formula, system, method, remark, result
amorphous Ga₂O₃, "Ga atom (bonded to 4 O at 1.82 to 1.85 Å), non-defective cell, melt-quench realization 8", r²SCAN, such values missed their lab check; a learned potential made the glass, gallium-71 quadrupolar coupling C_Q -12.1 MHz; EFG tensor asymmetry 0.22
a-In-Ga-O (cation ratio In:Ga = 1:5), "Ga atom (bonded to 4 O; 3.77 Å from the defect) at interstitial H (charge -1; as H on metal; nearest metals Ga at 1.5 Å, Ga at 2.3 Å, Ga at 2.9 Å, Ga at 3.3 Å and In at 3.4 Å)", LAK on r2SCAN geometries, such values missed their lab check; a learned potential made the glass; usually not the lowest form at this charge, gallium-71 quadrupolar coupling C_Q 19.2 MHz
amorphous oxide with a metal composition of In:Ga:Zn = 3:2:1, "Ga atom (bonded to 4 O; 3.67 Å from the defect) at an O vacancy holding one H (charge -1; as H on metal; the missing O was bonded to 1 In, 1 Ga and 1 Zn; nearest metals In at 1.9 Å, Ga at 2.0 Å, Zn at 2.4 Å, In at 2.5 Å and Ga at 3.0 Å)", LAK on r2SCAN geometries, "such values missed their lab check; a learned potential made the glass; it may ionize in a larger cell; metals trap two of the electrons, and in HSE06 such forms are almost never as stable as charge +1; includes a lasting rearrangement of the glass", gallium-71 quadrupolar coupling C_Q -15.8 MHz
a-Ga-Zn-O (cation ratio Ga:Zn = 5:1), "Ga atom (with a share of the trapped electrons; neighbours O at 1.86, 1.93 and 1.93 Å; nearest metal Ga at 2.46 Å; 1.7 Å from the defect) at an O vacancy with one H 2.1 Å away (charge -1; as H on metal; the missing O was bonded to 3 Ga; the metals nearest to the vacant site are Ga at 1.5 Å, Ga at 1.7 Å, Ga at 2.5 Å, Ga at 3.5 Å and Zn at 3.5 Å)", LAK on r2SCAN geometries, such values missed their lab check; a learned potential made the glass; metals trap two of the electrons, gallium-71 quadrupolar coupling C_Q -27.1 MHz; EFG tensor asymmetry 0.39
amorphous In-Ga oxide (In:Ga = 1:2), "Ga atom (bonded to 4 O at 1.83 to 1.94 Å), defect-free, quenched sample 5", HSE06 on r2SCAN geometries, such values missed their lab check; a learned potential made the glass, gallium-71 quadrupolar coupling C_Q -21.7 MHz
a-Ga-Zn-O (cation ratio Ga:Zn = 2:1), "Ga atom (bonded to 4 O; 3.70 Å from the defect) at an O vacancy holding one H (charge -1; as H on metal; the missing O was bonded to 3 Ga; nearest metals Ga at 1.6 Å, Ga at 1.7 Å, Ga at 2.2 Å, Zn at 3.3 Å and Ga at 3.5 Å)", LAK on r2SCAN geometries, such values missed their lab check; a learned potential made the glass; metals trap two of the electrons, gallium-71 quadrupolar coupling C_Q 19.8 MHz